Simulation summary

Mg4Mn5As6O24 (P2_1/c), element: Mg by DFT-r2SCAN -> energy above rivals once emptied of Mg 86 meV per atom